DFT results

When a free-standing [100] nanowire (d = 1.73 nm) of Al₃Sc (space group No. 221) (56 atoms per repeat, as Al42Sc14, 300 K, current along the wire) is calculated with r2SCAN (remark: not checked against measurements), the ballistic conductance at E − E_F = -0.2 eV is 10.4 G₀, the ballistic conductance at E − E_F = -0.1 eV is 10.2 G₀, the ballistic conductance at E − E_F = +0.1 eV is 9.52 G₀ and the ballistic conductance at E − E_F = +0.2 eV is 11.4 G₀.
We ran a collision-limit estimate on r2SCAN-D4//PBE0-D3(BJ) on the gas-phase reaction MoHF5 → MoF5 + H (remark: not checked against measurements) and found that its upper-limit estimate of log10(k_∞ / s⁻¹) at T = 200 °C is 1.3, its upper-limit estimate of log10(k_∞ / s⁻¹) at T = 300 °C is 4.1 and its upper-limit estimate of log10(k_∞ / s⁻¹) at T = 400 °C is 6.0.
When CH₃CC* decomposition to CH₂CC* + H* over Mo/N-terminated β-Mo₂N(001) is calculated with RPBE//rev-vdW-DF2, the E_TS − E_IS, with the adsorbed reactant as initial state is 0.59 eV.
We ran r2SCAN on r2SCAN+rVV10 geometries on a C atom (bonded to 3 H and Si; one of 3 alike) of intact adsorbed SiMe3Cl on monoclinic HfO₂(1̄11) hydroxylated to 2.3 bridged and 2.3 terminal OH groups/nm² (coverage 0.76 per nm²) (remark: at best metastable, as a reacted form is lower) and found that its initial-state Bader charge of C (no core hole) is -0.79 e, its Bader charge on C in the core-hole state, including the charge of the hole is -1.44 e, its number of electrons gained by the adsorbate on core-hole formation from Bader analysis, which overestimates the charge transfer is 0.08 and its highest minus lowest initial-state C 1s core-level shift (CLS) among like atoms is 0.13 eV.
When gaseous [Bi(OEt)3]2 is calculated with PBE0-D3(BJ), the magnitude of the dipole moment is 1.67 D, the orbital energy of the HOMO is -7.09 eV, the calculated HOMO–LUMO gap is 5.96 eV, the ZPE is 1104.1 kJ mol⁻¹, the standard molar entropy at 298 K is 828 J/(mol K) and the strongest infrared absorption peak, harmonic wavenumber is 1137 cm⁻¹.
We ran r2SCAN on interstitial H near the interface of amorphous Hf0.5Zr0.5O2 on amorphous SiO2 (0.1 Å into the amorphous Hf0.5Zr0.5O2 from interface 1, bonded to 1 O at charge +1, bonded to 1 Hf at charge -1) (remark: one site in one model; includes a wider rearrangement of the stack; not converged with the cell's size; its depth differs with its charge; the same calculation in HSE06 missed its lab check) and found that its +1/-1 trap level above the valence band edge of amorphous Hf₀.₅Zr₀.₅O₂ is 2.80 eV.
We ran r2SCAN on an O atom (bonded to 3 Ga; 3.53 Å from the defect) at interstitial H (charge +1; as a hydroxyl; nearest metals Ga at 2.5 Å, Ga at 2.6 Å, Ga at 2.9 Å, Ga at 3.0 Å and Ga at 3.3 Å) in amorphous Ga₂O₃ (a-Ga₂O₃) (remark: such values missed their lab check; a learned potential made the glass) and found that its ¹⁷O QCC (C_Q) is 6.10 MHz and its EFG asymmetry parameter η is 0.25.
When H atom transfer from adsorbed CNH₂ to the Si-terminated NiSi₂(111) surface, leaving CNH* is calculated with harmonic transition-state theory on RPBE//rev-vdW-DF2, the log10 k_fwd (s⁻¹) at 200 °C is 4.6, the log10 k_fwd (s⁻¹) at 300 °C is 6.0, the log10 k_fwd (s⁻¹) at 400 °C is 7.0 and the common logarithm of the rate constant of the back reaction in s⁻¹ per site, at 300 °C and unit coverages is 4.9.
We ran r2SCAN on an In atom (bonded to 5 O; 2.94 Å from the defect) at an O vacancy (charge 0; the missing O was bonded to 2 Ga and 1 Zn; nearest metals Ga at 1.4 Å, Ga at 1.5 Å, Zn at 2.8 Å, In at 2.9 Å and In at 3.4 Å) in amorphous InGaZnO₄ (a-InGaZnO₄) (remark: such values missed their lab check, which had only other elements; a learned potential made the glass; includes a lasting rearrangement of the glass) and found that its nuclear quadrupole interaction constant C_Q(¹¹⁵In) is -223 MHz and its EFG asymmetry parameter η is 0.48.
When the point defect Oᵢ in InAl₇N₈ (space group No. 8) (an ordered alloy) is calculated with DD-RSH-CAM, the minimum O–N interatomic distance in charge state +2 is 1.23 Å, the minimum O–N interatomic distance in charge state +1 is 1.35 Å, the minimum O–N interatomic distance in charge state 0 is 1.45 Å and the minimum O–Al interatomic distance in charge state -2 is 1.76 Å.
When oxygen vacancy near the a-HfO₂/a-In₂O₃ interface (1.0 Å into the amorphous HfO2 from interface 1, total charge 0, reaction: the O vacancy + H2 → 2 H on its cations) is calculated with RPBE (remark: one path at one site in one model; an end point may not be fully relaxed; may include a change elsewhere in the stack; not checked against measurements), the ΔE_IS vs. neutral site + H₂(g) is 1.52 eV.
When gaseous Mg(iPr-amd)2 (name: bis(N,N'-diisopropylacetamidinato)magnesium) is calculated with binary-encounter-Bethe (BEB) theory on Hartree-Fock orbitals with an ωB97M-V threshold (remark: not checked against measurements), the Maxwellian electron-impact ionization rate coefficient at T_e = 2 eV is 1.5e-15 m³/s, the Maxwellian electron-impact ionization rate coefficient at T_e = 3 eV is 1e-14 m³/s, the Maxwellian electron-impact ionization rate coefficient at T_e = 5 eV is 6.3e-14 m³/s and the Maxwellian electron-impact ionization rate coefficient at T_e = 10 eV is 3.3e-13 m³/s.
We ran rev-vdW-DF2 on the Al(C₂H₅)₃Br* + TiBr₃* → Al(C₂H₅)₂Br* + Ti(C₂H₅)Br₃* step on the (110) surface of Al₃Ti with Al termination (remark: the barrier may be too low, as DFT didn't follow the whole path; a reactant or product has no intact minimum) and found that its r(Al···C) of the scissile bond in the transition structure is 2.62 Å, its C-Ti separation at the saddle point for the nascent bond is 3.19 Å, its abs(ν_imag) at the TS, rigid slab is 42 cm⁻¹, its net atomic Bader charges summed over the adsorbate in the transition state is -1.69 e and its zero-point energy correction to the forward activation energy is 0.03 eV.
We ran PBEsol on AlN (wurtzite), Li content 4.17% and Ti content 8.33% of cation sites (stress-free, one quasi-random Al42Ti4Li2N48 cell) and found that its low-frequency dielectric constant for E ⊥ c, clamped cell is 9.13 and its c-axis static dielectric constant, strain-clamped is 11.31.
When Ag substitution for Si at the (110) TB in MnP-type NiSi (one solute atom per 0.68 nm²) is calculated with PBEsol (remark: not checked against measurements; the fracture surfaces are metastable), the change in ideal work of separation per segregant atom, Rice-Wang thermodynamic model, segregant at its most favourable site on either fracture surface (negative if embrittling) is -0.93 eV.
We ran ωB97M-V//ωB97X-D3(BJ) on gaseous MnCl(CO)2 (name: dicarbonylchloromanganese) and found that its ground state multiplicity M is 5.